Computed values

crystal	symmetry	case	method	ground-state Bader charge of Hf [e]	defect-induced change in the Bader charge on hafnium [e]
monoclinic HfO2	P21/c	Si on Hf's site next to interstitial O, charge -2, on the O site with 3 Hf at 2.04 to 2.14 Å, atom: Hf with 8 O at 2.04 to 2.34 Å, 1.9 Å from the defect	DFT-r2SCAN	2.64	-0.01